When wolframite-type MgWO4 (-0.5% biaxial strain in the (001) plane) is calculated with SevenNet-0 (machine-learned potential), the strain energy E_s is 0.373 meV per atom and the avg. in-plane stress (+ = tension) is -1.038 GPa. When ordered Sc0.375Ga0.125Al0.5N (Cm, monoclinic) (+1% biaxial strain in the (010) plane) is calculated with DFT-PBEsol, the strain energy E_s is 1.939 meV per atom and the avg. in-plane stress (+ = tension) is 2.811 GPa. We ran LDA+SOC on ordered ZrAuAl0.25Ga0.75 (P-43m, cubic) (+2% uniaxial strain along [001]) and found that its strain energy E_s is 2.803 meV per atom and its uniaxial tensile stress (negative in compression) is 2.268 GPa. We ran DFT-r2SCAN on OsRuRh8 (P2/m) (-3% biaxial strain in the (100) plane) (remark: doubtful) and found that its strain energy E_s is 54.93 meV per atom.